With DFT (r2SCAN), we obtain for Al on Hf's site next to interstitial Cu in monoclinic HfO2 in P21/c (charge -2) (remark: such values missed their lab check) an initial-state O 1s BE shift vs. pristine bulk (one atom at 3.1 Å from the defect center, lower-valued of 2 distinct environments there) of -1.01 eV, an O 1s BE shift vs. defect-free bulk in the initial-state approximation (single atom 3.1 Å from the defect centre, higher-valued of 2 environments at this distance) of -0.31 eV, an initial-state O 1s BE shift vs. the perfect crystal (avg. of 2 atoms, 3.3 Å from defect center) of -0.34 eV, an O 1s XPS binding energy shift from the pristine host (initial-state approximation, one atom 3.7 Å away from the defect center) of -0.49 eV, an O 1s XPS binding energy shift from the pristine host (initial-state approximation, one atom 4.1 Å away from the defect center) of -0.62 eV and an O 1s XPS binding energy shift from the pristine host (initial-state approximation, one atom 5.6 Å away from the defect center) of -0.59 eV.